Calculated properties

PBEsol gives a Va_Sn× center (next to 12 Ag) in Ag11CuSn3Sb (space group Pmm2) (32-atom supercell, referenced to the pure elements) a formation energy of 1.41 eV. r²SCAN-L predicts that an Al_Nb× center in NbNiCuAl (space group F-43m) (32-atom supercell, referenced to the pure elements) (remark: doubtful: it includes the strain energy of another functional's geometry) has a formation energy of -0.76 eV.